First-principles data

At the r2SCAN+rVV10 level, the (110) surface of tetragonal AgIn5 (space group P4/mmm) (9.2 Å slab) (remark: doubtful) shows a DOS within ~0.2 eV of EF of 0.416 states/eV per atom. At the r2SCAN level, a (100) film of Bi2Nb4Si (thickness: approx. 10 Å, indexing: ordered cell, substitution: Ta for outermost Nb) shows a DOS within ~0.2 eV of EF of 0.625 states/eV per atom. According to r2SCAN+rVV10, the (100) surface of NbW2 (space group Cmmm) (4.8 Å film) has a DOS within ~0.2 eV of EF of 1.035 states/eV per atom. At the optB88-vdW level, a (100) film of HfZn4Zr (~8 Å thick ({11-20} of the parent hexagonal lattice), outermost Zn replaced by Hg) shows a DOS within ~0.2 eV of EF of 0.778 states/eV per atom. According to PBEsol, the (110) surface of tetragonal CuMoNi2 (space group P4/mmm) (7.3 Å slab) (remark: doubtful) has a DOS within ~0.2 eV of EF of 0.887 states/eV per atom. At the HSE06 level, a (100) film of In3Zr (t ≈ 11 Å, outermost In atoms replaced with Pb) shows a DOS within ~0.2 eV of EF of 0.422 states/eV per atom. At the PBEsol level, a (001) film of As2Ni5Sn (thickness: approx. 11 Å, indexing: ordered cell, substitution: Bi for outermost As) shows a DOS within ~0.2 eV of EF of 0.626 states/eV per atom. At the r2SCAN+rVV10 level, the (100) surface of monoclinic GePd2Si (space group P21) (14.8 Å slab) shows a DOS within ~0.2 eV of EF of 0.326 states/eV per atom.